Task: estimate the r2SCAN result for a film of Zr2Ni on AlGaAs2(001).
Answer: specific interface energy γi -0.32 J/m2

Q: What does r²SCAN+rVV10 give for the strontium metaantimonate (10-12) [P-31m]/magnesium sulfide (100) [Fm-3m] interface?
A: The work of interfacial separation is 0.99 J/m2, the closest atomic contact across the interface is 1.99 angstrom and the interface dipole barrier is 0.33 eV.

Q: What does r²SCAN+rVV10 give for the silver gallium selenide (101) [I-42d]/silicon carbide (110) [F-43m] interface?
A: The work of interfacial separation is 1.28 J/m2, the closest atomic contact across the interface is 1.99 angstrom and the interface dipole barrier is -0.23 eV.

Task: estimate the r²SCAN+rVV10 with HSE06 band edges result for CuAu(101)/K-terminated potassium magnesium fluoride (001) (cubic perovskite structure).
Answer: n-type Schottky barrier height 5.71 eV

Task: estimate the r²SCAN+rVV10 with HSE06 band edges result for a film of silica(100) [I-42d] on SnF3(110) [Fm-3m].
Answer: valence band offset Ev(SiO2) − Ev(SnF3) -2.09 eV and conduction band offset Ec(SiO2) − Ec(SnF3) 1.77 eV

Task: estimate the HSE06 with spin–orbit coupling result for a Mg0.8125Zn0.1875S/gallium phosphide heterostructure, pseudomorphic on Al0.875Ga0.125P(110).
Answer: valence band offset Ev(Zn0.1875Mg0.8125S) − Ev(GaP) -1.813 eV, calculated bandgap of Mg0.8125Zn0.1875S 4.197 eV and calculated bandgap of GaP 2.204 eV

Q: What does a dielectric-dependent hybrid with spin–orbit coupling give for a NaNb0.75Ta0.25O3/potassium niobate heterostructure, pseudomorphic on SrTiO3(001) (remark: this method failed a lab check: barrier for electrons)?
A: The conduction band offset Ec(KNbO3) − Ec(NaTa0.25Nb0.75O3) is -0.494 eV.

Task: estimate the r²SCAN+rVV10 with HSE06 band edges result for a film of ZnPtF6(01-12) [R-3] on boron suboxide (0001) [R-3m].
Answer: valence band offset Ev(ZnPtF6) − Ev(B6O) -0.05 eV and conduction band offset Ec(ZnPtF6) − Ec(B6O) 1.42 eV